Simulation summary

Within r2SCAN+rVV10, a surface Mo atom (bonded to 10 Mo, and to F of the adsorbate; 0.1 Å above the adsorbate-free surface's top heavy atom) beside intact adsorbed SiMe3F on clean Mo(110) (coverage 0.89 per nm²) (remark: at best metastable, as a reacted form is lower) is found to have a d_min(Mo–Mo) of 2.70 Å, a maximum bond distance r_max(Mo–Mo) of 3.16 Å and a length of the Mo-F bond to the adsorbed species of 2.33 Å.